DFT results

With r2SCAN+rVV10//rev-vdW-DF2, we obtain for the reaction HfF3* → HfF2* + F* on Si-terminated HfSi(210) (axes b < c < a) (remark: the same calculation in rev-vdW-DF2 missed its lab check) an intrinsic activation energy of the surface step, from the adsorbed reactant of 1.37 eV.
With optB88-vdW//rev-vdW-DF2, we obtain for the reaction MoCp(CO)(NO)* → MoCp(CO)* + NO* on Mo(321) (remark: the same calculation in rev-vdW-DF2 missed its lab check) an intrinsic activation energy of the surface step, from the adsorbed reactant of 0.46 eV.
Calculations on the reaction CH3CCHC* → CH2CCHC* + H* on Sc/Si-terminated ScSi(010) (axes c < a < b) with RPBE//rev-vdW-DF2 yield an intrinsic activation energy of the surface step, from the adsorbed reactant of 1.31 eV.
Calculations on the reaction Rh(C2H4)2(Cp)* → Rh(cyclo[CCHCHCHCH])(C2H4)2* + H* on Rh(111) precovered with 7.6 CO per nm² (supercell area of 1.57 nm²) with RPBE//rev-vdW-DF2 (remark: the reactant is unbound in this method, so this means little) yield an intrinsic activation energy of the surface step, from the adsorbed reactant of 0.82 eV.
With rev-vdW-DF2, we obtain for the TiSi$_{2}$(131) surface step TiBr$_{2}$(ad) → TiBr(ad) + Br(ad) (Strukturbericht C54, Si/Ti-terminated, cell edges a < b < c) (remark: this method missed its lab check; the saddle has no imaginary mode on a rigid slab) an intrinsic activation energy of the surface step, from the adsorbed reactant of 0.95 eV.
With RPBE//rev-vdW-DF2, we obtain for the reaction Ru(CH2CHCHCH2)(PhEt)* → Ru(CH2CHCHCH2)* + PhEt* on Ru(10-15) precovered with 1.2 PhEt per nm² (1.69 nm² cell, PhEt: ethylbenzene) (remark: an adsorbate's ring lies on the surface, and has nearly left its metal; the barrier may be too high, as the path starts above the reactants' lowest state; the saddle has no imaginary mode on a rigid slab) an intrinsic activation energy of the surface step, from the adsorbed reactant of 0.88 eV.
With rev-vdW-DF2, we obtain for the reaction Si2Cl6* → 2 SiCl3* on Si-terminated PtSi(011) (axes b < a < c) precovered with 3.8 CH3 per nm² (supercell area of 1.58 nm²) (remark: this method missed its lab check on clean surfaces' barriers; the path may rise further; only an estimate, as no saddle converged; further bonds break past the saddle) an intrinsic activation energy of the surface step, from the adsorbed reactant of 0.49 eV and an E$_{TS}$ relative to the gas-phase reactant of -0.09 eV.
Calculations on CH$_{3}$C(CH$_{3}$)NCHCH(ads) → CH$_{3}$CCH$_{3}$(ads) + CHCHN(ads) on NiAl(100) with Al termination with r2SCAN+rVV10//rev-vdW-DF2 (remark: the same calculation in rev-vdW-DF2 missed its lab check) yield an intrinsic activation energy of the surface step, from the adsorbed reactant of 0.84 eV.
Calculations on the reaction Al(C2H5)3* → Al(C2H5)2* + C2H5* on Al/Ru-terminated RuAl(110) with rev-vdW-DF2 (remark: this method missed its lab check) yield an intrinsic activation energy of the surface step, from the adsorbed reactant of 0.34 eV and an E$_{TS}$ relative to the gas-phase reactant of -2.04 eV.
With r2SCAN+rVV10//rev-vdW-DF2, we obtain for the reaction Ti(N(CH3)2)2Cl2* → Ti(N(CH3)2)2Cl* + Cl* on Al-terminated γ-TiAl(110) precovered with 5.8 C2H5 per nm² (supercell area of 1.37 nm²) (remark: the same calculation in rev-vdW-DF2 missed its lab check on clean surfaces' barriers; the surface itself rearranges; the barrier may be too high, as the path starts above the reactants' lowest state; the energy of spin polarization is rev-vdW-DF2's; the program warned about an electronic state; the layer rearranges into a higher form than its reference, and a lower one may exist; may include a further rebuilding of the surface; the slab's lower magnetic state isn't used) an intrinsic activation energy of the surface step, from the adsorbed reactant of 1.06 eV.
Calculations on CH$_{3}$C(CH)(CH$_{3}$)NH$_{2}$* dissociation to CH$_{3}$C(C)(CH$_{3}$)NH$_{2}$* + H* at the (110) surface of tungsten with r2SCAN+rVV10//rev-vdW-DF2 (remark: the same calculation in rev-vdW-DF2 missed its lab check) yield an intrinsic activation energy of the surface step, from the adsorbed reactant of 0.24 eV.
With optB88-vdW//rev-vdW-DF2, we obtain for the elementary step SiH$_{2}$F$_{2}$* + * → SiH$_{2}$F* + F* on Mo$_{5}$Si$_{3}$(110) with Si termination (remark: the same calculation in rev-vdW-DF2 missed its lab check; it probably has a faster way to split) an intrinsic activation energy of the surface step, from the adsorbed reactant of 1.42 eV and an E$_{TS}$ relative to the gas-phase reactant of 0.33 eV.
With optB88-vdW//rev-vdW-DF2, we obtain for Cl loss from CoCl$_{2}$* to give CoCl* and Cl* on the Si-terminated (111) facet of CoSi$_{2}$ already carrying 10.8 H adatoms per nm² (supercell area of 1.12 nm²) (remark: the same calculation in rev-vdW-DF2 missed its lab check on clean surfaces' barriers) an intrinsic activation energy of the surface step, from the adsorbed reactant of 1.03 eV, an E$_{a}$ of the reverse step, with the products adsorbed apart as the reference of 1.49 eV, an E$_{TS}$ relative to the gas-phase reactant of -2.30 eV and a ΔE$_{TS}$ relative to the clean surface (gas-phase reference for both) of 0.81 eV.
Calculations on the reaction AlH3(N(CH3)3)* → AlH2(N(CH3)3)* + H* on Al-terminated Al3Ta(110) precovered with 7.2 Br per nm² (supercell area of 1.4 nm²) with r2SCAN+rVV10//rev-vdW-DF2 (remark: the same calculation in rev-vdW-DF2 missed its lab check on clean surfaces' barriers; the surface itself rearranges; the layer has a lower arrangement that the search missed; may include a further rebuilding of the surface) yield an intrinsic activation energy of the surface step, from the adsorbed reactant of 0.63 eV.
With r2SCAN+rVV10//rev-vdW-DF2, we obtain for the reaction Al(N(CH3)2)3* → Al(N(CH3)2)2* + N(CH3)2* on Al-terminated θ-CuAl2(001) precovered with 8.2 Cl per nm² (supercell area of 1.83 nm²) (remark: the same calculation in rev-vdW-DF2 missed its lab check on clean surfaces' barriers; the surface itself rearranges; the layer rearranges into a higher form than its reference, and a lower one may exist; getting through the layer probably has a higher barrier; only an estimate, as no saddle converged) an intrinsic activation energy of the surface step, from the adsorbed reactant of 1.22 eV and an E$_{TS}$ relative to the gas-phase reactant of 0.51 eV.
Calculations on the elementary step AlHF* + * → AlH* + F* on Ni$_{2}$Al$_{3}$(10$\bar{1}$1) with Al termination with rev-vdW-DF2 (remark: this method missed its lab check) yield an intrinsic activation energy of the surface step, from the adsorbed reactant of 0.31 eV.
With r2SCAN+rVV10//rev-vdW-DF2, we obtain for the reaction Hf(MeCp)* → Hf* + (MeCp)* on Hf/N-terminated HfN(100) (remark: the same calculation in rev-vdW-DF2 missed its lab check; DFT didn't follow the whole path) an intrinsic activation energy of the surface step, from the adsorbed reactant of 1.30 eV.
Calculations on the reaction NiCp(NO)* → Ni(cyclo[CCHCHCHCH])(NO)* + H* on Ni/Si-terminated NiSi(111) precovered with 5.2 Cl per nm² (1.16 nm² cell) with optB88-vdW//rev-vdW-DF2 (remark: the same calculation in rev-vdW-DF2 missed its lab check on clean surfaces' barriers; the layer rearranges into a higher form than its reference, and a lower one may exist; the barrier may be too high, as the path starts above the reactants' lowest state; the search may have missed a lower arrangement of the layer) yield an intrinsic activation energy of the surface step, from the adsorbed reactant of 2.44 eV.
With RPBE//rev-vdW-DF2, we obtain for the decomposition of surface-bound (CH$_{3}$)$_{3}$CNH$_{2}$ to surface-bound CH$_{3}$C(CH$_{2}$)(CH$_{3}$)NH$_{2}$ and H on Ir(111) with 7.8 coadsorbed NH per nm² (supercell area of 1.03 nm²) (remark: the layer has a lower arrangement that the search missed; the barrier may be too high, as the path starts above the reactants' lowest state; the layer rearranges into a higher form than its reference, and a lower one may exist) an intrinsic activation energy of the surface step, from the adsorbed reactant of 2.32 eV and an E$_{TS}$ relative to the gas-phase reactant of 2.38 eV.
With rev-vdW-DF2, we obtain for the reaction CH2CH(CH2)O* → CH2CH(CH)O* + H* on Pt(111) (remark: this method missed its lab check) an intrinsic activation energy of the surface step, from the adsorbed reactant of 1.06 eV.
Calculations on cleavage of AlBr$_{2}$Cl* into AlBrCl* + Br* on a D0₂₃ ZrAl$_{3}$(110) slab terminated by Al with optB88-vdW//rev-vdW-DF2 (remark: the same calculation in rev-vdW-DF2 missed its lab check) yield an intrinsic activation energy of the surface step, from the adsorbed reactant of 0.07 eV and an E$_{TS}$ relative to the gas-phase reactant of -2.23 eV.
Calculations on the reaction TaBr5* → TaBr4* + Br* on Si-terminated TaSi2(10-12) precovered with 7.9 Cl per nm² (1.53 nm² cell) with rev-vdW-DF2 (remark: this method missed its lab check on clean surfaces' barriers; the surface itself rearranges; the layer rearranges into a lower form than its reference; counts from the reactant's rearranged layer; the top may be too high, as its layer is in a higher form than the reactant's; may include a further rebuilding of the surface) yield an intrinsic activation energy of the surface step, from the adsorbed reactant of 1.17 eV.
Calculations on the reaction Ni(CH2CHCH2)(Cp)* → Ni(CH2CHCH2)* + (Cp)* on Si-terminated NiSi2(111) precovered with 5.2 H per nm² (supercell area of 1.15 nm²) with rev-vdW-DF2 (remark: this method missed its lab check on clean surfaces' barriers; DFT didn't follow the whole path) yield an intrinsic activation energy of the surface step, from the adsorbed reactant of 0.53 eV and an E$_{TS}$ relative to the gas-phase reactant of -1.02 eV.
Calculations on the reaction CHCHCCHC* → CHCHCCC* + H* on Al/Cu-terminated η2-CuAl(001) (axes b < c < a) with rev-vdW-DF2 (remark: this method missed its lab check) yield an intrinsic activation energy of the surface step, from the adsorbed reactant of 1.54 eV.
Calculations on decomposition of adsorbed Ti(C$_{6}$H$_{6}$)$_{2}$ to adsorbed Ti(C$_{6}$H$_{6}$) and adsorbed C$_{6}$H$_{6}$ on Si/Ti-terminated Ti$_{5}$Si$_{3}$(0001) with optB88-vdW//rev-vdW-DF2 (remark: the same calculation in rev-vdW-DF2 missed its lab check) yield an intrinsic activation energy of the surface step, from the adsorbed reactant of 0.72 eV and an E$_{TS}$ relative to the gas-phase reactant of -1.80 eV.